DFT results

At the r²SCAN ΔSCF on r²SCAN+rVV10 geometries level, a surface Hf atom (bonded to 6 O, and to O of the adsorbate; 3.0 Å below the adsorbate-free surface's top heavy atom) beside intact adsorbed SiMe3(OH) on a-HfO2 with OH coverage of 6.7 nm⁻² (0.84 nm⁻² coverage) (remark: its lab check passed, but had no case like this; one small patch, and a learned potential made the glass; less sure for a transition metal in a compound) shows a core-level Hf 4f7/2 binding-energy shift (relative to the substrate's own line) of 0.45 eV, an initial-state part of the Hf 4f7/2 shift (relative to the substrate's own line) of 0.31 eV and a final-state (screening) part of the Hf 4f7/2 shift (relative to the substrate's own line) of 0.14 eV.